Computed values

PBEsol run on Ca3NGe (Pm-3m) finished: bulk modulus B0 = 60 GPa